[r2SCAN+rVV10 shifted to the HSE06 gap] hexagonal tungsten sulfoselenide [P-6m2]: refractive index perpendicular to the c axis at 589 nm = 4.54, c-axis refractive index at 589 nm = 3.16
[r2SCAN+U shifted to the HSE06 gap] orthorhombic Ba1 Cr3 La3 O12 Ti1 [Pmmm]: RI at 589 nm (along a) = 2.31, refractive index for 589 nm light polarised parallel to the b-axis = 2.33, c-axis refractive index at 589 nm = 2.35
[r2SCAN shifted to the HSE06 gap] triclinic Na2 Nb4 O19 Se4 [P-1]: refractive index at 589 nm for light polarized at 25° to b = 2.00, principal refractive index at 589 nm (38° from a) = 2.07, refractive index at 589 nm at 37° to the c axis = 2.08
[r2SCAN+U shifted to the HSE06 gap] tetragonal Fe2 O5 Ra2 [P4/mmm]: refractive index perpendicular to the c axis at 589 nm = 2.33, c-axis refractive index at 589 nm = 2.18
[r2SCAN+rVV10 shifted to the HSE06 gap] In2ZrF6 [C2/m]: refractive index at 589 nm at 49° to the c axis = 1.82, refractive index for 589 nm light polarised parallel to the b-axis = 1.83, principal refractive index at 589 nm (30° from a) = 2.26
[r2SCAN shifted to the HSE06 gap] orthorhombic lithium sulfate [Cmcm]: RI at 589 nm (along a) = 1.61, refractive index for 589 nm light polarised parallel to the b-axis = 1.62, c-axis refractive index at 589 nm = 1.61 [experiment: Li2SO4 (monoclinic, P21/c): refractive index = 1.465 (at 589 nm, 298 K); Li2SO4 (phase not stated): refractive index = 1.465 (single value listed)]
[r2SCAN shifted to the HSE06 gap] monoclinic Cu3 S2 Tl1 [C2/m]: refractive index for 589 nm light polarised parallel to the b-axis = 3.70, principal refractive index at 589 nm (20° from a) = 3.77, refractive index at 589 nm at 41° to the c axis = 3.89
[r2SCAN shifted to the HSE06 gap] monoclinic Bi14 Mo5 O36 [C2]: principal refractive index at 589 nm (16° from a) = 2.37, refractive index for 589 nm light polarised parallel to the b-axis = 2.39, refractive index at 589 nm at 25° to the c axis = 2.41
[r2SCAN shifted to the HSE06 gap + spin-orbit coupling] monoclinic dibismuth trimolybdenum dodecaoxide [C2/c]: refractive index for 589 nm light polarised parallel to the b-axis = 2.33, principal refractive index at 589 nm (29° from a) = 2.45, refractive index at 589 nm at 48° to the c axis = 2.50
[r2SCAN shifted to the HSE06 gap + spin-orbit coupling] Tl3TaSe3S [R3m]: refractive index perpendicular to the c axis at 589 nm = 3.13, c-axis refractive index at 589 nm = 3.16
[r2SCAN shifted to the HSE06 gap] orthorhombic Cd1 Li1 Pa1 S4 [Imma]: RI at 589 nm (along a) = 2.43, refractive index for 589 nm light polarised parallel to the b-axis = 2.66, c-axis refractive index at 589 nm = 2.63
[r2SCAN+rVV10 shifted to the HSE06 gap] C4H10Cl2NOP [P21/c]: refractive index for 589 nm light polarised parallel to the b-axis = 1.60, refractive index at 589 nm at 49° to the c axis = 1.64, principal refractive index at 589 nm (26° from a) = 1.64
[r2SCAN shifted to the HSE06 gap] hexagonal monosodium phosphoramidate [P63]: refractive index perpendicular to the c axis at 589 nm = 1.58, c-axis refractive index at 589 nm = 1.53
[r2SCAN+U shifted to the HSE06 gap] 2H-silver cobalt oxide [P63/mmc]: refractive index perpendicular to the c axis at 589 nm = 2.91, c-axis refractive index at 589 nm = 2.77
[r2SCAN shifted to the HSE06 gap] PbGaF5 [C2/c]: principal refractive index at 589 nm (25° from a) = 1.61, refractive index for 589 nm light polarised parallel to the b-axis = 1.62, refractive index at 589 nm at 44° to the c axis = 1.63
[r2SCAN+rVV10 shifted to the HSE06 gap] monoclinic Ac2 Cs3 Np1 Te6 [C2/m]: refractive index at 589 nm for light polarized nearly perpendicular to the ab plane = 2.37, refractive index for 589 nm light polarised parallel to the b-axis = 2.51, principal refractive index at 589 nm (3° from a) = 2.59